First-principles data

InAl2P2As in I-4m2 by SCAN → computed band gap 1.81 eV